Ge3PRu4Y2 [P4mm, No. 99] was studied in r²SCAN, where its ε2^inter(0.5 eV) equals 27, its ε2^inter(0.75 eV) equals 29, its ε2^inter(1 eV) equals 19, its ε2^inter(1.25 eV) equals 12, its ε2^inter(1.5 eV) equals 10 and its ε2^inter(2 eV) equals 14.

CuIrSr2 [R3m, No. 160] was studied in r2SCAN+rVV10, where its ε2^inter(0.5 eV) equals 39, its ε2^inter(0.75 eV) equals 45, its ε2^inter(1 eV) equals 28, its ε2^inter(1.25 eV) equals 16, its ε2^inter(1.5 eV) equals 13 and its ε2^inter(2 eV) equals 11.

Within r²SCAN, GaIrLa [P-62m, No. 189] is found to have an ε2^inter(3 eV) of 15 and an ε2^inter(5 eV) of 11.

Within r²SCAN, LaC [C2/m] is found to have an ε2^inter(0.5 eV) of 43, an ε2^inter(0.75 eV) of 38, an ε2^inter(1 eV) of 28, an ε2^inter(1.25 eV) of 24, an ε2^inter(1.5 eV) of 17 and an ε2^inter(2 eV) of 10.

Within r²SCAN, CaCuGa2Ni [I-4m2, No. 119] is found to have an ε2^inter(0.5 eV) of 58, an ε2^inter(0.75 eV) of 41, an ε2^inter(1 eV) of 20, an ε2^inter(1.25 eV) of 15, an ε2^inter(1.5 eV) of 11 and an ε2^inter(2 eV) of 12.

Within r²SCAN, Ir6MoTi5 [Immm, No. 71] is found to have an ε2^inter(3 eV) of 26 and an ε2^inter(5 eV) of 15.

Within r2SCAN+rVV10, Sr2IrGa [R3m] is found to have an ε2^inter(0.5 eV) of 87, an ε2^inter(0.75 eV) of 33, an ε2^inter(1 eV) of 13, an ε2^inter(1.25 eV) of 8.0, an ε2^inter(1.5 eV) of 5.8 and an ε2^inter(2 eV) of 10.

Within r2SCAN+rVV10, MoNbS8W2 [Pmm2, No. 25] is found to have an ε2^inter(0.5 eV) of 7.1, an ε2^inter(0.75 eV) of 5.9, an ε2^inter(1 eV) of 1.6, an ε2^inter(1.25 eV) of 0.64, an ε2^inter(1.5 eV) of 0.35 and an ε2^inter(2 eV) of 3.1.

Mg4ZnIn4 [I4/mmm] was studied in r²SCAN, where its ε2^inter(3 eV) equals 4.7 and its ε2^inter(5 eV) equals 0.92.

ordered Nb3In0.75Al0.25 [Pmmm, No. 47] was studied in r²SCAN, where its ε2^inter(0.5 eV) equals 122, its ε2^inter(0.75 eV) equals 53, its ε2^inter(1 eV) equals 28, its ε2^inter(1.25 eV) equals 31, its ε2^inter(1.5 eV) equals 31 and its ε2^inter(2 eV) equals 26.

Nb2PdRu [P4/mmm, No. 123] was studied in r²SCAN, where its ε2^inter(0.5 eV) equals 87, its ε2^inter(0.75 eV) equals 36, its ε2^inter(1 eV) equals 26, its ε2^inter(1.25 eV) equals 26, its ε2^inter(1.5 eV) equals 27 and its ε2^inter(2 eV) equals 34.

Within r²SCAN, NTiZr3 [Pm-3m, No. 221] is found to have an ε2^inter(3 eV) of 16 and an ε2^inter(5 eV) of 6.5.

Within r2SCAN+rVV10, Ta2Te6W [C2/m, No. 12] is found to have an ε2^inter(3 eV) of 11 and an ε2^inter(5 eV) of 12.

Within r²SCAN, Sr2Pt4AgSi3 [P-4m2] is found to have an ε2^inter(0.5 eV) of 81, an ε2^inter(0.75 eV) of 44, an ε2^inter(1 eV) of 32, an ε2^inter(1.25 eV) of 19, an ε2^inter(1.5 eV) of 18 and an ε2^inter(2 eV) of 11.

Within r²SCAN, AuHf4NiP2 [Pm, No. 6] is found to have an ε2^inter(0.5 eV) of 53, an ε2^inter(0.75 eV) of 38, an ε2^inter(1 eV) of 34, an ε2^inter(1.25 eV) of 24, an ε2^inter(1.5 eV) of 16 and an ε2^inter(2 eV) of 14.

Ni6Ti5Zn [Immm, No. 71] was studied in r²SCAN, where its ε2^inter(0.5 eV) equals 94, its ε2^inter(0.75 eV) equals 51, its ε2^inter(1 eV) equals 34, its ε2^inter(1.25 eV) equals 21, its ε2^inter(1.5 eV) equals 15 and its ε2^inter(2 eV) equals 13.

Within r²SCAN, IrPdSi [Pnma, No. 62] is found to have an ε2^inter(3 eV) of 12 and an ε2^inter(5 eV) of 6.6.

Nb2VZn [P4/mmm, No. 123] was studied in r²SCAN, where its ε2^inter(0.5 eV) equals 46, its ε2^inter(0.75 eV) equals 47, its ε2^inter(1 eV) equals 44, its ε2^inter(1.25 eV) equals 36, its ε2^inter(1.5 eV) equals 35 and its ε2^inter(2 eV) equals 27.

GeRhZn [P4/nmm, No. 129] was studied in r²SCAN, where its ε2^inter(3 eV) equals 14 and its ε2^inter(5 eV) equals 14.

Within r²SCAN, Y5Ru3Ga2 [I213] is found to have an ε2^inter(3 eV) of 18 and an ε2^inter(5 eV) of 6.6.

Within r²SCAN, AuCa2Sr3 [Immm, No. 71] is found to have an ε2^inter(3 eV) of 1.8 and an ε2^inter(5 eV) of 1.9.

Pd8Bi4Se [Pmm2] was studied in r²SCAN, where its ε2^inter(0.5 eV) equals 101, its ε2^inter(0.75 eV) equals 70, its ε2^inter(1 eV) equals 50, its ε2^inter(1.25 eV) equals 39, its ε2^inter(1.5 eV) equals 27 and its ε2^inter(2 eV) equals 20.

Within r²SCAN, InMg2Pt9 [P4/mmm, No. 123] is found to have an ε2^inter(3 eV) of 13 and an ε2^inter(5 eV) of 6.1.

Within r²SCAN, BaLaPd4Sn2 [P-6m2, No. 187] is found to have an ε2^inter(3 eV) of 6.9 and an ε2^inter(5 eV) of 6.1.